* Hf4Ni2AsP (space group P-1, No. 2): OFR2 (remark: doubtful: it includes the strain energy of another functional's geometry) mixing energy relative to Hf2NiP and Hf2NiAs in the P21/m structure 3.038 meV/atom